Computed values

According to DD-r2SCAN, the Re<sub>Si</sub> defect in diamond cubic Si in Fd-3m, no. 227 (net spin 2 μB at charge +1 and 1 μB at charge 0) has a mass-weighted lattice relaxation ΔQ between the +1 and 0 charge states of 0.60 amu^½ Å and a largest shift in atomic position between the relaxed +1 and 0 charge states of 0.04 Å.
At the HISS level, Ir on Hf's site in monoclinic HfO2 in P21/c (net spin 1 μB at charge -4 and 0 μB at charge -5, in a metastable form at charge -4) (remark: it has rearranged away from the named sites; one charge is never the lowest (negative U); an unsure charge correction) shows a mass-weighted lattice relaxation ΔQ between the -4 and -5 charge states of 3.51 amu^½ Å and a largest shift in atomic position between the relaxed -4 and -5 charge states of 0.16 Å.
According to HISS, the P<sub>Si</sub>–V<sub>O</sub> center in α-quartz O<sub>2</sub>Si in P3<sub>2</sub>21, no. 154 (net spin 0 μB at charge +1 and 1 μB at charge 0, in a metastable form at charge 0) has a mass-weighted lattice relaxation ΔQ between the +1 and 0 charge states of 5.83 amu^½ Å and a largest shift in atomic position between the relaxed +1 and 0 charge states of 0.58 Å.
At the DD-r2SCAN level, the S<sub>N</sub> defect in beta-N<sub>4</sub>Si<sub>3</sub> (on the N site with 3 Si neighbours at a mean 1.73 Å, net spin 0 μB at charge +1 and 1 μB at charge 0) (remark: one charge is never the lowest (negative U)) shows a mass-weighted lattice relaxation ΔQ between the +1 and 0 charge states of 4.71 amu^½ Å and a largest shift in atomic position between the relaxed +1 and 0 charge states of 0.82 Å.